Computed values

Task: estimate the GW (G₀W₀@PBE) result for SnGe₃O₈ (C2/m) (uniaxial [100] strain of -1%).
Answer: theoretical min. direct gap 3.216 eV

Task: estimate the HSE06 result for GaHgCsF₆ (P312).
Answer: a 5.782 Å, cell length c 6.276 Å, mass density 4.727 g/cm³, average nearest-neighbor distance ⟨dNN⟩ 2.080 Å, min. Cs–1NN distance 3.021 Å and longest Cs bond length in the first coordination shell 3.021 Å